Computed values

A neutral Y vacancy in LaYAl2O6 (Imm2) (40-atom cell) was studied in r²SCAN, where its average outward relaxation of the first-neighbor shell around the defect equals 0.199 Å and its maximum host-atom displacement Δr_max equals 0.248 Å.

Within r²SCAN, a neutral selenium vacancy (next to 4 Cd) in Cd3Hg2S3Se2 (R3m) (40-atom cell) is found to have an average outward relaxation of the first-neighbor shell around the defect of -0.301 Å and a maximum host-atom displacement Δr_max of 0.755 Å.

Within PBE, a neutral Al vacancy in InAlAsSb (P2221) (32-atom cell) is found to have an average outward relaxation of the first-neighbor shell around the defect of -0.283 Å and a maximum host-atom displacement Δr_max of 0.499 Å.

Within PBEsol, a neutral gallium vacancy in ZnScGaO4 (R3m) (28-atom cell) is found to have an average outward relaxation of the first-neighbor shell around the defect of 0.218 Å and a maximum host-atom displacement Δr_max of 0.822 Å.

A neutral tellurium vacancy (next to 3 W) in WMoTe4 (P-6m2) (24-atom cell) was studied in rev-vdW-DF2, where its average outward relaxation of the first-neighbor shell around the defect equals -0.191 Å and its maximum host-atom displacement Δr_max equals 0.237 Å.

A neutral magnesium vacancy in β-NaFeO2-type magnesium silicon nitride (32-atom cell) was studied in r²SCAN, where its average outward relaxation of the first-neighbor shell around the defect equals 0.171 Å and its maximum host-atom displacement Δr_max equals 0.254 Å.

A neutral nitrogen vacancy in zinc blende scandium nitride (32-atom cell) was studied in r²SCAN, where its average outward relaxation of the first-neighbor shell around the defect equals 0.067 Å and its maximum host-atom displacement Δr_max equals 0.067 Å.

Within PBEsol, a neutral aluminum vacancy (next to 6 Al, 1 Cd and 3 Cu) in Cu3CdAl8 (Cmmm) (24-atom cell) is found to have an average outward relaxation of the first-neighbor shell around the defect of -0.235 Å and a maximum host-atom displacement Δr_max of 2.242 Å.

A neutral sulfur vacancy (site 1 of 3) in SnSSe (P3m1) (36-atom cell) was studied in PBE+D3(BJ), where its average outward relaxation of the first-neighbor shell around the defect equals 0.026 Å and its maximum host-atom displacement Δr_max equals 0.690 Å.

Within PBEsol, neutral antisite aluminum on the silicon sublattice in SrAl2Si2 (P-3m1) (30-atom cell) is found to have an average outward relaxation of the first-neighbor shell around the defect of 0.035 Å and a maximum host-atom displacement Δr_max of 0.057 Å.

Within PBE, a neutral aluminum vacancy (site 2 of 3) in GaAlAs2 (P1) (24-atom cell) is found to have an average outward relaxation of the first-neighbor shell around the defect of -0.112 Å and a maximum host-atom displacement Δr_max of 0.189 Å.

Within PBE+D3(BJ), a neutral molybdenum vacancy in WMoO2S2 (P-6m2) (24-atom cell) is found to have an average outward relaxation of the first-neighbor shell around the defect of 0.151 Å and a maximum host-atom displacement Δr_max of 1.204 Å.

A neutral tellurium vacancy in KLaTe2 (R-3m) (28-atom cell) was studied in PBE, where its average outward relaxation of the first-neighbor shell around the defect equals 0.097 Å and its maximum host-atom displacement Δr_max equals 0.149 Å.

Within PBEsol, a neutral oxygen vacancy (site 1 of 2) in BaCaW2O8 (I-4) (24-atom cell) is found to have an average outward relaxation of the first-neighbor shell around the defect of 0.144 Å and a maximum host-atom displacement Δr_max of 0.257 Å.

Within PBE, a neutral Ga-on-As antisite in Ga3AsSb2 (P3m1) (24-atom cell) is found to have an average outward relaxation of the first-neighbor shell around the defect of -0.047 Å and a maximum host-atom displacement Δr_max of 0.066 Å.

A neutral selenium vacancy (3-fold site) in laitakarite (Bi4Se3) (R-3m) (under +0.8% of biaxial strain in the (0001) plane, 28-atom cell) was studied in PBE+D3(BJ), where its average outward relaxation of the first-neighbor shell around the defect equals -0.173 Å and its maximum host-atom displacement Δr_max equals 0.176 Å.

A neutral aluminum vacancy (site 1 of 3) in Ga4Al3As7 (Cm) (42-atom cell) was studied in PBEsol, where its average outward relaxation of the first-neighbor shell around the defect equals -0.251 Å and its maximum host-atom displacement Δr_max equals 0.330 Å.

Within PBEsol, a neutral tantalum vacancy (site 3 of 3) in ZrTa7C8 (I4/mmm) (32-atom cell) is found to have an average outward relaxation of the first-neighbor shell around the defect of 0.048 Å and a maximum host-atom displacement Δr_max of 0.080 Å.

Within PBEsol, neutral antisite tin on the gold sublattice in NiAs-type AuSn (32-atom cell) is found to have an average outward relaxation of the first-neighbor shell around the defect of 0.097 Å and a maximum host-atom displacement Δr_max of 0.131 Å.

Within PBE+D3(BJ), a neutral sulfur vacancy in TaMoS2Se2 (P-6m2) (24-atom cell) is found to have an average outward relaxation of the first-neighbor shell around the defect of 0.000 Å and a maximum host-atom displacement Δr_max of 0.082 Å.

Within PBEsol, a neutral sulfur vacancy in TlScS2 (P63/mmc) (under +1% of biaxial strain in the (0001) plane, 32-atom cell) is found to have an average outward relaxation of the first-neighbor shell around the defect of 0.112 Å and a maximum host-atom displacement Δr_max of 0.164 Å.

Within PBE, neutral antisite bismuth on the gold sublattice in Au2Bi (Fd-3m) (24-atom cell) is found to have an average outward relaxation of the first-neighbor shell around the defect of 0.079 Å and a maximum host-atom displacement Δr_max of 0.137 Å.

A neutral iodine vacancy in LiIO3 (lithium iodate) (P3) (30-atom cell) was studied in r²SCAN, where its average outward relaxation of the first-neighbor shell around the defect equals 0.576 Å and its maximum host-atom displacement Δr_max equals 1.668 Å.

Within PBEsol, neutral antisite sulfur on the carbon sublattice in Ga2CS (R3m) (28-atom cell) is found to have an average outward relaxation of the first-neighbor shell around the defect of 0.356 Å and a maximum host-atom displacement Δr_max of 0.398 Å.

Within PBE+D3(BJ), a neutral sulfur vacancy (site 3 of 4) in NbMo3S8 (Pmm2) (24-atom cell) is found to have an average outward relaxation of the first-neighbor shell around the defect of -0.049 Å and a maximum host-atom displacement Δr_max of 0.069 Å.

A neutral C vacancy (site 2 of 2) in Zr5Al2C3 (C2/m) (30-atom cell) was studied in r²SCAN, where its average outward relaxation of the first-neighbor shell around the defect equals 0.068 Å and its maximum host-atom displacement Δr_max equals 0.074 Å.

Within PBE, a neutral O vacancy (next to 2 Al and 2 Y) in YAlO3 (R32) (40-atom cell) is found to have an average outward relaxation of the first-neighbor shell around the defect of -0.060 Å and a maximum host-atom displacement Δr_max of 0.134 Å.

Within r²SCAN, a neutral Sb vacancy in Mg3Sb2 (P-3m1) (45-atom cell) is found to have an average outward relaxation of the first-neighbor shell around the defect of -0.038 Å and a maximum host-atom displacement Δr_max of 0.490 Å.

Within PBE, a neutral nitrogen vacancy (site 5 of 6) in GaIn5N6 (P3m1) (36-atom cell) is found to have an average outward relaxation of the first-neighbor shell around the defect of -0.037 Å and a maximum host-atom displacement Δr_max of 0.185 Å.

A neutral N vacancy (site 2 of 6) in In3GaAl2N6 (P3m1) (36-atom cell) was studied in PBEsol, where its average outward relaxation of the first-neighbor shell around the defect equals 0.024 Å and its maximum host-atom displacement Δr_max equals 0.049 Å.

Within LDA, neutral antisite antimony on the phosphorus sublattice in Al5PAs3Sb (R3m) (40-atom cell) is found to have an average outward relaxation of the first-neighbor shell around the defect of 0.179 Å and a maximum host-atom displacement Δr_max of 0.223 Å.

Within PBEsol, a neutral niobium vacancy in Nb2CN (P-3m1) (36-atom cell) is found to have an average outward relaxation of the first-neighbor shell around the defect of 0.080 Å and a maximum host-atom displacement Δr_max of 0.118 Å.